{"compound": "gaseous VCl3(hmds)", "system": "hmds: bis(trimethylsilyl)amido", "method": "PBE0-D3(BJ)", "shortest V-Cl distance (centre to ligand) [Å]": 2.158, "longest V-Cl distance (centre to ligand) [Å]": 2.172, "V-N distance (centre to ligand) [Å]": 1.784, "intrinsic atomic orbital charge on the central V [e]": 1.21, "Bader charge on the central V [e]": 1.90}
{"compound": "gaseous VCl3(OH)", "method": "PBE0-D3(BJ)", "shortest V-Cl distance (centre to ligand) [Å]": 2.132, "longest V-Cl distance (centre to ligand) [Å]": 2.145, "V-O distance (centre to ligand) [Å]": 1.732, "intrinsic atomic orbital charge on the central V [e]": 1.28, "Bader charge on the central V [e]": 1.97}